DFT results

compound  system  theory  net spin magnetization summed over all Mg sites [electrons]  net spin magnetization summed over all O sites [electrons]
MgO  nearest-neighbor Va_Mg–Va_O pair, charge: +1 e, electron spin: 1/2, point group: ~C4v  r²SCAN on HSE06 geometries  -0.02  1.02